Simulation summary

| crystal | space group | functional | result |
|---|---|---|---|
| Mg2 Pt2 Sc1 | No. 59 | r2SCAN | width of hyperbolic range 0.00 eV; mean interband ε2 from 800 to 2500 nm 42 |
| B1 N4 Zr5 | No. 87 | r2SCAN | bulk modulus 239 GPa |